DFT results

HSE06 hybrid DFT run on monoclinic ordered GeMgSeS0.5Te0.5 (space group #8) finished: mean S–neighbor distance (5 nearest neighbors) = 2.675 Å, mean Se–neighbor distance (5 nearest neighbors) = 2.749 Å